First-principles data

[PBEsol] lead titanium oxide PbTi2O5 (Pmmn, orthorhombic), (100) facet, film thickness 9.3 Å: surface energy = 0.8 J/m²
[optB88-vdW] Zr2AgZn6 intermetallic (P6/mmm, hexagonal), neutral zirconium-on-zinc antisite defect, simulation box of 27 atoms: density of states within about 0.4 eV of the Fermi level = 0.550 states/eV per atom
[LDA] Si3CGe2 (P3m1), Sb substituting for Ge (site 1 of 2), 1 in 8: density of states within about 0.4 eV of the Fermi level = 0.172 states/eV per atom
[LDA] yttrium scandium indium carbide YSc2InC (P4/mmm, tetragonal): theoretical band gap = 0.0 eV
[MGGAC] MgFe2 (P63/mmc), (10-10) surface, 12.4 Å film: density of states within about 0.2 eV of the Fermi level = 0.620 states/eV per atom, spin polarisation near the Fermi level = -47.39 %, largest spin moment on one atom = 3.084 μB
[HISS+SOC] Ta2O5 (Pmmn), V substituting for Ta, 25% V: theoretical widest gap near the Fermi level = 3.833 eV, theoretical gap between filled and empty levels = 3.833 eV [observed: undoped Ta2O5 (phase not stated): band gap = 4.0 eV (approximate)]
[r²SCAN+rVV10] Ni2Cu intermetallic (C2/c, monoclinic), (001) facet, film thickness 6.1 Å: work function = 5.0 eV
[LDA] magnesium rhodium silicide MgRh6Si4 (P-6m2, hexagonal), neutral silicon-on-rhodium antisite defect (5-fold site), 33-atom cell, chemical potentials of the pure elements (remark: doubtful: it includes the strain energy of another functional's geometry): formation energy = 1.2 eV
[PBEsol] Ca3Al2Si2 (Immm), (100) surface, 10.2 Å film: density of states within about 0.2 eV of the Fermi level = 0.770 states/eV per atom
[LDA] fluorite-type PtSn2, lead on the tin site, substitution level 1/16: density of states within about 0.4 eV of the Fermi level = 0.361 states/eV per atom
[HSE06] palladium gallium germanide Pd8GaGe2 (Immm, orthorhombic), (001) facet, film thickness 11.6 Å: theoretical band gap = 0.0 eV
[r2SCAN] SrPtGa3 intermetallic (C2/c, monoclinic), silicon on the gallium site (5-fold site), substitution level 1/18: substitution energy = 0.0 eV
[HSE06] Cd3Zn2S2Te3 (R3m), (11-20) surface, 6.4 Å film: surface energy = 0.2 J/m²
[HSE06] L12 PdCu3 (Pm-3m), Nb substituting for Pd, 1 in 8: density of states within about 0.4 eV of the Fermi level = 0.279 states/eV per atom
[r²SCAN+D3(BJ)] RhNbO4 (P2/c), (010) surface, 5.7 Å film: electron affinity = 5.8 eV
[vdW-DF2] MnPdS2 (R-3m), (11-20) surface, 9.3 Å film: theoretical band gap = 0.0 eV
[HSE12] lithium silver ruthenium oxide LiAg3Ru2O6 (C2/m, monoclinic), (010) facet, film thickness 13.3 Å (remark: doubtful: this k-mesh is coarse for a metal): work function = 4.8 eV
[r²SCAN+SOC] Pd2AuAl intermetallic (P4/mmm, tetragonal), cadmium on the palladium site, substitution level 1/16 (remark: doubtful: it includes the strain energy of another functional's geometry): substitution energy = 1.1 eV
[r²SCAN+rVV10] iron germanide Fe2Ge (I4/mmm, tetragonal), (110) facet, film thickness 10.8 Å: work function = 4.6 eV
[LDA] sodium tetraiodoaluminate(100) surface (I-4, tetragonal), film thickness 17.8 Å (remark: doubtful: it includes the strain energy of another functional's geometry): surface energy = 0.1 J/m²
[SCAN+rVV10] RuNi4Al5 intermetallic (P4/m, tetragonal), (101) facet, film thickness 10.7 Å (remark: doubtful: it includes the strain energy of another functional's geometry): surface energy = 2.7 J/m²
[optPBE-vdW] CeNi2As2 (P4/nmm), (100) surface, 4.2 Å film: work function = 4.3 eV
[r2SCAN] Ti2Ta2Zn (Fmmm), (001) surface, 11.0 Å film: surface energy = 2.4 J/m²
[MS1] titanium nickel silicide Ti3Ni4Si4 (C2/m, monoclinic), hafnium on the titanium site (6-fold site), substitution level 1/9 (remark: doubtful: it includes the strain energy of another functional's geometry): substitution energy = -0.3 eV
[PBEsol] chalcopyrite silver indium telluride, scandium on the indium site, substitution level 1/8: theoretical widest gap near the Fermi level = 0.356 eV, theoretical gap between filled and empty levels = 0.356 eV [observed: undoped AgInTe2 (I-42d): band gap = 1.0 eV (bulk)]
[PBEsol] Sc6TeO12 (R-3), (10-11) surface, 11.8 Å film: theoretical smallest direct gap = 2.821 eV
[PBEsol+D3(BJ)] rubidium strontium chloride RbSrCl3 (P4/mbm, tetragonal): formation energy = -2.6 eV per atom
[r2SCAN] cadmium tantalum niobium oxide CdTaNbO6 (Cm, monoclinic) (remark: doubtful): mean electron effective mass = 2.81 electron masses
[PBEsol] barium rhodium bismuth oxide Ba3Rh2BiO9 (P-3m1, trigonal), neutral rhodium vacancy, simulation box of 30 atoms (remark: doubtful: the moment doesn't fit the electron count, so bands are partly filled on this k-mesh): net spin moment of the cell = 6.376 μB, largest spin moment on one atom = 1.143 μB
[optB88-vdW] WIr5Al4 (P4/mmm) (remark: doubtful: it includes the strain energy of another functional's geometry): formation energy = -0.8 eV per atom
[AM05] B4N3P (Amm2, orthorhombic), selenium on the phosphorus site, substitution level 1/8 (remark: doubtful: it includes the strain energy of another functional's geometry): substitution energy = 3.2 eV
[MACE-MPA-0 (machine-learned potential)] AsMo4P3 (Pm, monoclinic): transverse speed of sound in a polycrystal = 3.922 km/s, elastic Debye temperature = 528.2 K